First-principles data

1. Y4TeSe2 (R-3m), neutral Se self-interstitial (Se(i)), 28-atom cell: r2SCAN+SOC density of states within about 0.4 eV of the Fermi level 0.464 states/eV per atom
2. BaLa2Se3 (P-3m1), (10-10) surface, 7.5 Å film: PBEsol density of states within about 0.2 eV of the Fermi level 1.071 states/eV per atom
3. V3Mo3Sb2 (R32): PBEsol bulk modulus 218 GPa
4. 2H-GaP, substitutional Li impurity at the Ga site (LiGa), 1 in 18: SevenNet-0 (machine-learned potential) substitution energy 1.04 eV
5. ZnHg3S4 (P6_3mc): Stillinger-Weber (force field) shear modulus (Hill average) 21.85 GPa, Young's modulus (Hill average) 59.21 GPa, elastic constant C11 101.7 GPa, elastic constant C12 54.92 GPa, elastic constant C13 49.99 GPa, elastic constant C33 98.82 GPa
6. Y2RhSi2 (C2/m): r2SCAN lattice constant a 10.57 Å, lattice constant b 4.210 Å, lattice constant c 10.08 Å
7. (1 0 0) Ti2VO6 surface (Pnnm), 7.0 Å film: r2SCAN largest spin moment on one atom 0.785 μB
8. Mn12SiGe3 (Pm-3m): r2SCAN+rVV10 (remark: doubtful: the cells may be in different spin or electronic states, so their differences needn't come from the stated change) net moment 1.79 μB per atom
9. HfNb2TiO8 (Cmm2): HSE06 net moment 0.17 μB per atom
10. Ti5Si2N3 (Immm): WC (remark: doubtful: it includes the strain energy of another functional's geometry) energy of formation -1.39 eV per atom
11. Cd3Zn14AuSe12Te6 (Cm): HSE06 theoretical widest gap near the Fermi level 1.342 eV, theoretical gap between filled and empty levels 0.000 eV
12. MgZn5Te6 (P3m1), substitutional Al impurity at the Zn site (AlZn) (site 2 of 5), 1 in 15: r2SCAN (remark: doubtful) net spin moment of the cell 0.012 μB, largest spin moment on one atom 0.001 μB
13. CeNiB4 (I4/mmm), substitutional Ba impurity at the Ce site (BaCe) (21-fold site), 1 in 4: PBEsol density of states within about 0.4 eV of the Fermi level 0.892 states/eV per atom
14. Ag3ScAl2O6 (C2/m): MACE-MPA-0+D3(BJ) (machine-learned potential) transverse speed of sound in a polycrystal 3.252 km/s, elastic Debye temperature 472.7 K
15. Ca4GeTe3Se2 (P1): PBEsol volume 28.4 Å³ per atom
16. Co2NiCuAl4 (Amm2), neutral N interstitial, 32-atom cell: r2SCAN+rVV10 density of states within about 0.4 eV of the Fermi level 0.455 states/eV per atom
17. In3GaAl4P8 (Pm): r2SCAN lattice constant a 6.876 Å, lattice constant b 3.965 Å, lattice constant c 13.07 Å
18. Mg2AgGeTe4 (I-42m), neutral Ge vacancy defect (VGe), 32-atom cell: PBEsol density of states within about 0.4 eV of the Fermi level 0.241 states/eV per atom
19. AgCu6In (P-6m2), neutral Cu vacancy defect (VCu) (site 1 of 2), 24-atom cell: PBEsol density of states within about 0.4 eV of the Fermi level 0.289 states/eV per atom
20. Cu7Al (R-3m), (11-20) surface, 6.4 Å film: PBEsol work function 4.43 eV
21. Ti3Nb2Ge3 (P6_3/mcm), neutral Ge vacancy defect (VGe), 32-atom cell: r2SCAN mean outward shift of the defect site's first shell of neighbours -0.025 Å, largest shift of a host atom 0.102 Å
22. Sr4IrO6 (R-3c): LDA largest spin moment on one atom 0.544 μB
23. Ca2NCl (P63/mmc), (11-20) surface, 9.0 Å film: HSE06 theoretical band gap 2.15 eV
24. FeCo11 (C2), substitutional C impurity at the Co site (CCo) (site 4 of 4), 1 in 33: r2SCAN (remark: doubtful) net spin moment of the cell 63.12 μB